Computed values

the H<sub>3</sub>PO<sub>4</sub>-assisted Ge-Si hydrolysis step in aqueous etching of SiGe (modeled by the Ge(SiH<sub>3</sub>)<sub>2</sub>(OH)-SiH<sub>3</sub> cluster) (3 further explicit waters, etchant at 1 mol/L, direct path with no adduct) was studied in PBE0-D3(BJ)/SMD//B3LYP-D4 (remark: this method missed its lab check; ωB97M-V's barriers for Ge and SiGe are far above those from measured etch rates), where its activation free energy at 25 °C (largest rise from the reactants or any earlier minimum) equals 162.8 kJ mol⁻¹ and its decadic logarithm of the Eyring–Polanyi rate per bond in s⁻¹ at 25 °C with etchant at 1 mol dm⁻³ equals -15.7. Within r²SCAN-D4/SMD//B3LYP-D4, Si-O bond breaking by OH⁻ in the water-solvated Si(CH<sub>3</sub>)(OH)<sub>2</sub>-OSiH<sub>3</sub> cluster model of a low-permittivity organosilicate (no further explicit waters, etchant at 1 mol/L, associative path) (remark: this method missed its lab check; with so few waters the barrier may be far off) is found to have an activation free energy at 25 °C (largest rise from the reactants or any earlier minimum) of 60.1 kJ mol⁻¹ and a decadic logarithm of the Eyring–Polanyi rate per bond in s⁻¹ at 25 °C with etchant at 1 mol dm⁻³ of 2.3. Within LC-ωPBE-D3(BJ)/SMD//B3LYP-D4, the aqueous oxidation of the Si-H bond of Si(OSiH3)2(SiH3)-H (a cluster model of silicon's native oxide) by H2O2 with HF (3 further explicit waters, etchant at 1 mol/L, its parts already together, multistep oxidation) (remark: this method missed its lab check) is found to have an activation free energy at 25 °C (largest rise from the reactants or any earlier minimum) of 144.9 kJ mol⁻¹ and a log10 of the pseudo-first-order Eyring rate constant per bond in s⁻¹ at 25 °C and 1 mol/L preassociated etchant of -12.6. Within ωB97M-V/SMD//B3LYP-D4, the Si-O bond-breaking step in the wet etch of Si(CH<sub>3</sub>)(OH)<sub>2</sub>-OSi(OH)<sub>3</sub> (cluster model of an organosilicate low-k dielectric) by aqueous OH⁻ with N(CH<sub>3</sub>)<sub>4</sub>⁺ (3 further explicit waters, etchant at 1 mol/L, its parts already together, associative path) (remark: this method missed its lab check) is found to have an activation free energy at 25 °C (largest rise from the reactants or any earlier minimum) of 64.9 kJ mol⁻¹ and a log10 of the pseudo-first-order Eyring rate constant per bond in s⁻¹ at 25 °C and 1 mol/L preassociated etchant of 1.4.